r²SCAN run on Ga6ON5 in #156, (0001) surface plane (remark: may be polar) finished: surface energy = 0.3 J/m2
r2SCAN+rVV10 run on dithionitronium hexafluoroarsenate in #12, (010) surface plane finished: surface energy = 0.2 J/m2